At the r2SCAN level, a Cd-for-Cu substitution in CuAgScY in P4mm, No. 99 (site fraction 1/8) shows a substitutional energy of 0.01 eV.